{"compound": "Cu7Co", "space_group": "P2/m", "system": "Au-for-Cu substitution (site 4 of 5), 1 in 28", "method": "vdW-DF-cx", "density of electronic states g(E) within roughly 0.4 eV on either side of the Fermi level [states/eV per atom]": 0.573, "spin polarisation near the Fermi level [%]": -44.18, "total spin moment m_s of the cell [Bohr magnetons]": 5.332, "largest on-site spin moment [Bohr magnetons]": 1.345}
{"compound": "ZrPtZn2", "space_group": "F-43m", "system": "Ag substituting for Zn (next to 4 Pt and 4 Zn), 1 in 16", "method": "r2SCAN", "substitutional energy [eV]": 0.74}